Calculated properties

Formula, Space group, System, Theory, Remark, Result, measured
Zn4CdSeTe4, Imm2, -, r2SCAN meta-GGA, -, hole effective mass (harmonic mean over directions) 0.254 mₑ; Voigt–Reuss–Hill shear modulus 23.04 GPa; aggregate Young's modulus Y (VRH) 59.94 GPa; Voigt-Reuss-Hill Poisson ratio ν_VRH 0.301; aggregate compressional wave velocity VP 3.799 km s⁻¹, -
niobium aluminum fluoride NbAlF5, Immm, -, r2SCAN meta-GGA, "doubtful: a missing or small moment may come from starting with too little spin, or none", DOS near EF (about ±0.2 eV) 0.941 states/eV per atom, -
Pb5GeO8, P-1, -, rev-vdW-DF2, -, theoretical smallest direct gap 2.188 eV, -
HfTiSSe3, Pm, +3% shear strain between [010] and [100], HSE06+D3(BJ), -, theoretical smallest direct gap 0.736 eV, -
Mg5Zr3 intermetallic, I4/mmm, "biaxial ε∥ = -1.5%, (001) plane", MACE-MPA-0 (machine-learned potential), -, volume per atom 22.1 Å³/atom, -
RbKZnTe, F-43m, -, DFT (PBEsol), -, formation energy from the elements -0.47 eV atom⁻¹, -
titanium, Im-3m, -, HSE06 hybrid DFT, -, theoretical energy gap 0.00 eV, "band gap 0 eV (β (bcc), metallic, no gap)"
Al4Ca4P4CN3, I4mm, constrained to the Ca4Fe4P4CN3 lattice, DFT (PBEsol), -, DOS near EF (about ±0.4 eV) 0.303 states/eV per atom, -
Sc2BaTe4O12, P-1, -1.2% [100] uniaxial strain, r2SCAN meta-GGA, -, onset of the high-absorption region (α ≥ 10/μm) 4.202 eV; reflectivity R(λ = 589 nm) 11.78 %; optical constant n at 589 nm 2.045; optical extinction coefficient at a wavelength of 589 nm 0.000; optical constant n at 193 nm 2.265; optical extinction coefficient at a wavelength of 193 nm 1.230, -
indium gallium aluminum antimonide In2Ga2AlSb5, C2, -, DFT (PBEsol), doubtful: it relaxed to a cell whose proportions differ from the given one's by over 8%, volume per atom 31.0 Å³/atom, -
Hg2Sn2SSeTe2, R3m, -, DFT (PBEsol), -, volume per atom 26.0 Å³/atom, -
titanium platinum oxide TiPtO4, P2/m, -, SevenNet-l3i5 (machine-learned potential), -, Voigt–Reuss–Hill shear modulus 91.95 GPa; aggregate Young's modulus Y (VRH) 243.9 GPa; Voigt-Reuss-Hill Poisson ratio ν_VRH 0.326; aggregate compressional wave velocity VP 6.807 km s⁻¹; polycrystalline shear wave velocity 3.458 km s⁻¹; Debye temperature from elastic wave velocities 518.1 K, -
sodium lutetium silver chloride NaLuAg2Cl6, R3, under 6 GPa, r2SCAN meta-GGA, doubtful, hole effective mass (harmonic mean over directions) 2.750 mₑ, -
CaMgMo2N6, P1, +2% biaxial strain in the (010) plane, HSE06@PBE, -, theoretical energy gap 1.18 eV, -
InAl4P2Sb3, Imm2, "uniaxial strain ∥ [001]: +1.5%, transverse dimensions constant", HSE06 hybrid DFT, -, mean nearest-neighbor separation 2.501 Å; smallest first-neighbour distance of aluminum 2.384 Å; longest Al–neighbour distance in the first coordination sphere 2.686 Å, -
CoAg2AuIn2 intermetallic, P3m1, -, DFT-LDA, -, total magnetic moment per atom 0.19 μB per atom, -
Al4PAsBiSb, Pm, -, DFT (PBEsol), doubtful: the gap is so narrow that the bands may be inverted, conduction-band effective mass 0.10 mₑ, -
calcium scandium antimonide CaScSb2, I4/mmm, "+3.6% biaxial strain parallel to (001), zero out-of-plane strain", HSE06 hybrid DFT, -, DOS near EF (about ±0.2 eV) 0.560 states/eV per atom; energy difference ΔE with respect to the unstrained lattice 21.49 meV atom⁻¹; direction-averaged in-plane stress σip (positive for tension) 3.084 GPa, -
zinc hafnium zirconium nitride Zn2HfZrN4, P2/m, -, r2SCAN meta-GGA, -, lowest q = 0 optical phonon frequency ν_opt (minus sign if imaginary) 49.93 cm⁻¹; average ε∞ 8.583; polarization-averaged long-wavelength refractive index 2.930, -
HgPbSSe, P2/m, -, rSCAN, -, DOS near EF (about ±0.2 eV) 0.208 states/eV per atom, -
iron indium selenide Fe2InSe2, I4/mmm, -, PET-OMat-S (machine-learned potential), without LO-TO splitting, highest optical phonon frequency at Γ 240 cm⁻¹, -
Cd2PbSnBr4I4, P-1, "biaxial ε∥ = +0.75%, (100) plane", rVV10, -, volume per atom 36.2 Å³/atom, -
HfSn4Se10, P-3m1, -, SevenNet-l3i5+D3(BJ) (machine-learned potential), without LO-TO splitting, highest optical phonon frequency at Γ 226 cm⁻¹, -
nickel(IV) oxide, P6_3mc, -, rVV10, -, theoretical energy gap 0.75 eV, -
lanthanum silver selenide La5AgSe8, I-4, -, r2SCAN meta-GGA, -, formation energy from the elements -2.10 eV atom⁻¹, -
rubidium ytterbium selenide RbYbSe2, R-3m, "biaxial ε∥ = -1%, (0001) plane", CAM-B3LYP, 4f levels left out, theoretical energy gap 5.58 eV, -
manganese(II) molybdate, P4/nbm, constrained to the CaMoO4 lattice, LAK, -, total magnetic moment per atom 0.83 μB per atom, -
Ta8BP3, P422, -, GAM, -, DOS near EF (about ±0.4 eV) 0.518 states/eV per atom, -
neptunium monosulfide, Pm-3m, -, MACE-MPA-0 (machine-learned potential), -, B0 101 GPa, -
Sc6Si2BC, C2/m, -, r2SCAN meta-GGA, -, DOS near EF (about ±0.2 eV) 0.707 states/eV per atom, -
TaIr2, Fd-3m, -, HSE06 hybrid DFT, -, B0 330 GPa, -
barium nickel silicide BaNi2Si, P6_3/mmc, -, HSE06 hybrid DFT, -, theoretical energy gap 0.00 eV, -